compound, symmetry, system, theory, remark, surface energy γ [J/m²], lab value
Al3NPAs, P3m1, "(11-20) surface, 7.3 Å film", LAK, doubtful: it includes the strain energy of another functional's geometry, 0.4, -
cuprite Cu2O(111) slab, -, film thickness 9.9 Å, MACE-MPA-0 (machine-learned potential), -, 0.8, -
CoHfNiSi2(100) slab, "P4/nmm, No. 129", film thickness 5.5 Å, PBEsol, -, 2.7, -
CuTaZr(100) slab, "I4mm, No. 107", film thickness 8.6 Å, r2SCAN+SOC, doubtful: it includes the strain energy of another functional's geometry, 2.2, -
Al3CoNiPt(110) slab, "P4mm, No. 99", film thickness 8.1 Å, PBE, -, 1.6, -
Co, Fm-3m, "(111) surface, 10.1 Å film", PBE, -, 2.1, Co (Fm-3m): mean surface energy 1.95 J/m² (solid at melting point)
Ru(0001) slab, -, film thickness 6.4 Å, WC, doubtful: it includes the strain energy of another functional's geometry, 2.9, -
CoGePtSi(010) slab, "Pmc21, No. 26", film thickness 12.1 Å, MACE-MPA-0 (machine-learned potential), -, 1.6, -